When cubic CaSn₃Se₄ (Pm3̄m, #221) is calculated with SCAN+rVV10 (remark: doubtful), the ΔH_mix relative to SnSe (Fm3̄m) and CaSe (Fm3̄m) is -1.848 meV per atom.